| compound | space group | case | functional | remark | result |
|---|---|---|---|---|---|
| L12 Pd3Cr | - | +6.75% shear strain between [110] and [001] | PBEsol+DMFT | not the ground state | largest local d moment surviving at long times in the paramagnet 4.285 μ_B; largest equal-time local magnetic moment of any d shell 4.380 μ_B |
| Al2Mn | P4/mmm, tetragonal | - | PBEsol+DMFT | - | largest local d moment surviving at long times in the paramagnet 1.294 μ_B; largest equal-time local magnetic moment of any d shell 2.273 μ_B; m*/m_band 2.845 |
| Al2MnS2Se2 | P1, triclinic | - | PBEsol+DMFT | - | largest local d moment surviving at long times in the paramagnet 4.808 μ_B; largest equal-time local magnetic moment of any d shell 4.828 μ_B |
| TaRhIrAl | Pmmm | - | PBEsol+DMFT | - | largest local d moment surviving at long times in the paramagnet 0.062 μ_B; largest equal-time local magnetic moment of any d shell 1.222 μ_B; m*/m_band 1.030 |
| Ta3V2N5 | P-6m2 | - | PBEsol+DMFT | - | largest local d moment surviving at long times in the paramagnet 0.052 μ_B; largest equal-time local magnetic moment of any d shell 1.676 μ_B; m*/m_band 1.183 |
| Al3CoTa2 | R-3m, rhombohedral | at 10 GPa | PBEsol+DMFT | - | largest local d moment surviving at long times in the paramagnet 0.212 μ_B; largest equal-time local magnetic moment of any d shell 1.384 μ_B; m*/m_band 1.169 |
| Al2PdIr2FeTi2 | P-4m2, tetragonal | - | PBEsol+DMFT | - | largest local d moment surviving at long times in the paramagnet 0.660 μ_B; largest equal-time local magnetic moment of any d shell 1.783 μ_B; m*/m_band 1.557 |
| NiAl | P213 | - | PBEsol+DMFT | - | largest local d moment surviving at long times in the paramagnet 0.035 μ_B; largest equal-time local magnetic moment of any d shell 0.948 μ_B; m*/m_band 1.157 |
| LaCuO3 | R-3c | - | PBEsol+DMFT | - | largest local d moment surviving at long times in the paramagnet 0.111 μ_B; largest equal-time local magnetic moment of any d shell 0.941 μ_B; m*/m_band 1.322 |
| Ni2Ir3 | C2/m, monoclinic | - | PBEsol+DMFT | - | largest local d moment surviving at long times in the paramagnet 0.124 μ_B; largest equal-time local magnetic moment of any d shell 1.055 μ_B; m*/m_band 1.248 |
| CoB | Cmcm, orthorhombic | - | PBEsol+DMFT | - | largest local d moment surviving at long times in the paramagnet 0.114 μ_B; largest equal-time local magnetic moment of any d shell 1.411 μ_B; m*/m_band 1.315 |
| Zr3Nb3N4 | R32 | on the lattice of Zr3Mo3N4 | PBEsol+DMFT | - | largest local d moment surviving at long times in the paramagnet 0.021 μ_B; largest equal-time local magnetic moment of any d shell 1.642 μ_B; m*/m_band 1.034 |
| VWS3Se | P3m1 | on the lattice of TaWS3Se | PBEsol+DMFT | - | largest local d moment surviving at long times in the paramagnet 0.570 μ_B; largest equal-time local magnetic moment of any d shell 1.853 μ_B; m*/m_band 1.553 |
| NiIrBaAs2 | I-4m2, tetragonal | - | PBEsol+DMFT | - | largest local d moment surviving at long times in the paramagnet 0.154 μ_B; largest equal-time local magnetic moment of any d shell 1.006 μ_B; m*/m_band 1.175 |
| ZnVCaF6 | P312, trigonal | +1.2% biaxial strain in the (0001) plane | PBEsol+DMFT | - | largest local d moment surviving at long times in the paramagnet 2.994 μ_B; largest equal-time local magnetic moment of any d shell 3.020 μ_B |
| AgNi7 | Fm-3m, cubic | - | PBEsol+DMFT | - | largest local d moment surviving at long times in the paramagnet 0.372 μ_B; largest equal-time local magnetic moment of any d shell 1.037 μ_B; m*/m_band 2.562 |
| MoTaGe2Si2 | Amm2, orthorhombic | - | PBEsol+DMFT | - | largest local d moment surviving at long times in the paramagnet 0.108 μ_B; largest equal-time local magnetic moment of any d shell 1.728 μ_B; m*/m_band 1.045 |
| Ti2Ta2C3 | R3m, rhombohedral | - | PBEsol+DMFT | - | largest local d moment surviving at long times in the paramagnet 0.076 μ_B; largest equal-time local magnetic moment of any d shell 1.522 μ_B; m*/m_band 1.041 |
| Al2Rh3Fe | P4/mmm, tetragonal | - | PBEsol+DMFT | - | largest local d moment surviving at long times in the paramagnet 2.962 μ_B; largest equal-time local magnetic moment of any d shell 3.088 μ_B |
| Au2TiMg | P63/mmc, hexagonal | on the lattice of MgScAu2 | PBEsol+DMFT | - | largest local d moment surviving at long times in the paramagnet 0.567 μ_B; largest equal-time local magnetic moment of any d shell 1.820 μ_B; m*/m_band 1.483 |
| MoBiN3 | Cmcm, orthorhombic | - | PBEsol+DMFT | - | largest local d moment surviving at long times in the paramagnet 0.073 μ_B; largest equal-time local magnetic moment of any d shell 1.663 μ_B |
| NiCoPt2 | C2/m, monoclinic | - | PBEsol+DMFT | - | largest local d moment surviving at long times in the paramagnet 1.646 μ_B; largest equal-time local magnetic moment of any d shell 1.910 μ_B; m*/m_band 3.620 |
| V2TaZrGe2 | P4mm, tetragonal | - | PBEsol+DMFT | - | largest local d moment surviving at long times in the paramagnet 0.131 μ_B; largest equal-time local magnetic moment of any d shell 1.825 μ_B; m*/m_band 1.133 |
| PtRu | Pm-3m, cubic | - | PBEsol+DMFT | - | largest local d moment surviving at long times in the paramagnet 0.403 μ_B; largest equal-time local magnetic moment of any d shell 1.670 μ_B; m*/m_band 1.316 |
| FeCaSrBaO5 | Imm2, orthorhombic | at 4 GPa | PBEsol+DMFT | - | largest local d moment surviving at long times in the paramagnet 2.370 μ_B; largest equal-time local magnetic moment of any d shell 2.651 μ_B |
| ordered MnSn0.5Si0.5 | Cmmm, orthorhombic | - | PBEsol+DMFT | - | largest local d moment surviving at long times in the paramagnet 1.053 μ_B; largest equal-time local magnetic moment of any d shell 2.178 μ_B; m*/m_band 2.236 |
| ordered MnS0.4Te0.6 | R3m, rhombohedral | - | PBEsol+DMFT | not the ground state | largest local d moment surviving at long times in the paramagnet 4.523 μ_B; largest equal-time local magnetic moment of any d shell 4.564 μ_B |
| Ru2LaSi2N | I4/mmm, tetragonal | - | PBEsol+DMFT | - | largest local d moment surviving at long times in the paramagnet 0.060 μ_B; largest equal-time local magnetic moment of any d shell 1.421 μ_B; m*/m_band 1.108 |
| ordered Zr0.5Ti0.5Te2 | P2/m, monoclinic | +5.4% shear strain between [010] and [100] | PBEsol+DMFT | - | largest local d moment surviving at long times in the paramagnet 0.100 μ_B; largest equal-time local magnetic moment of any d shell 1.534 μ_B; m*/m_band 1.096 |
| Cu2CdVS2Se2 | Fmm2 | on the lattice of Cu2CdSnS2Se2 | PBEsol+DMFT | - | largest local d moment surviving at long times in the paramagnet 1.319 μ_B; largest equal-time local magnetic moment of any d shell 2.121 μ_B; m*/m_band 2.283 |
| Cu2SO | Fmmm | - | PBEsol+DMFT | - | largest local d moment surviving at long times in the paramagnet 0.028 μ_B; largest equal-time local magnetic moment of any d shell 0.638 μ_B; m*/m_band 1.027 |
| GaRu2Sc3 | P4/mmm, tetragonal | - | PBEsol+DMFT | - | largest local d moment surviving at long times in the paramagnet 0.037 μ_B; largest equal-time local magnetic moment of any d shell 1.437 μ_B; m*/m_band 1.051 |